Computed values

SrMg3Pd2 in P6/mmm; rev-vdW-DF2; V/N: 21.8 Å^3/atom
ScAg3As2O8 in C2/m, +2% uniaxial strain along [010]; r²SCAN+D3(BJ)-ATM+SOC; V/N: 13.3 Å^3/atom
SrMn2Cl6 in P-31m; r2SCAN (remark: without LO-TO splitting); highest Γ-point phonon frequency: 256 1/cm
Nb4VMo in P-3m1; MACE-MPA-0 (machine-learned potential); lowest q = 0 optical phonon frequency ν_opt (minus sign if imaginary): 140.8 1/cm